- Σ17(530)[001] symmetric tilt grain boundary of fcc aluminum: DFT (PBEsol) (remark: the same calculation in r2SCAN missed its lab check) σGB (grain boundary energy) 0.533 J/m2